{"formula": "oxygen vacancy with adjacent nitrogen substitution (2 N for 2 O) close to the interface of amorphous SiO₂ on amorphous InGaZnO₄ (model 2)", "case": "depth in a-InGaZnO₄ = 1.3 Å, relative to interface 2", "xc": "HSE06", "remark": "one site in one model; one charge is only metastable; the glass itself may hold the carrier; a nearby site is lower; a lower state of another sort isn't counted; the defect moves or rebonds away from this site; includes a wider rearrangement of the stack; this method missed its lab check", "Fermi level above the amorphous InGaZnO₄ VBM at which charge states +3 and +2 have equal formation energy [eV]": 2.88}